Simulation summary

[DFT (PBE)] cubic Hf₃FeAl₂C [Fd3̄m]: V/N = 15 Å³/atom
[DFT (PBE)] orthorhombic WRuO₄ [Cmmm], ε_biax = -2.4% in the (001) plane: maximum first-shell bond length around ruthenium = 2.028 Å, strain perpendicular to the (001) plane = 3.315 %
[PBE+D3(BJ)] AlB5N3P3 [Amm2]: direction-averaged hole mass mh (harmonic mean) = 0.192 m_0
[mBJ] orthorhombic ordered Hg₀.₄Zn₀.₆S₀.₈Se₀.₂ [Imm2], +4.5% shear deformation between [100] and [010]: direction-averaged hole mass mh (harmonic mean) = 0.509 m_0
[SevenNet-l3i5 (machine-learned potential)] tetragonal ordered SrTi₀.₅Hf₀.₅O₃ [I4/m] (remark: without LO-TO splitting): highest Γ-point phonon frequency = 797 cm-1
[DFT (PBE)] Pd4Au3Ag [C2/m], +1.5% biaxial strain in the (100) plane: density of states within about 0.2 eV of the Fermi energy = 0.606 states/eV per atom, avg. in-plane stress (+ = tension) = 2.227 GPa
[r2SCAN meta-GGA] monoclinic Y₂TaPO₈ [Cm] (remark: doubtful: it includes the strain energy of another functional's geometry): formation energy = -3.1 eV atom⁻¹
[PET-OMAD-S (machine-learned potential)] Ge₂Bi₂S₅, isolated sheet: average two-dimensional elastic modulus E2D = 99.98 N/m
[DFT-LDA] monoclinic Al₂B₃N₃P₂ [Cm], at p = 20 GPa (remark: doubtful): electron effective mass = 0.47 m_0
[r2SCAN meta-GGA] Sr3ZrTi2O9 [P4/mmm]: V/N = 13 Å³/atom
[AM05] wurtzite InN, under uniaxial strain of -1.5% in the [0001] direction: strain energy = 1.933 meV atom⁻¹, uniaxial stress σ (positive in tension) = -2.524 GPa
[DFT (PBEsol)] rhombohedral Li₈MnO₆ [R3̄], at p = 2.5 GPa: magnetization M = 0.2 μ_B/atom
[vdW-DF-cx] tetragonal Nb₂Se₅ [I4/mmm]: density of states within about 0.2 eV of the Fermi energy = 0.525 states/eV per atom
[DFT (PBEsol)] tetragonal ThOs₂Si₂ [I4/mmm], under uniaxial strain of -1.5% in the [001] direction: density of states within about 0.2 eV of the Fermi energy = 0.512 states/eV per atom, strain energy = 2.578 meV atom⁻¹, uniaxial stress σ (positive in tension) = -3.458 GPa
[DFT-LDA] cubic Na₃Hg [Fm3̄m] (remark: without LO-TO splitting): highest Γ-point phonon frequency = 185 cm-1
[MACE-MPA-0 (machine-learned potential)] CaCu2O4 [I41/a], -4.5% biaxial strain in the (001) plane: V/N = 11 Å³/atom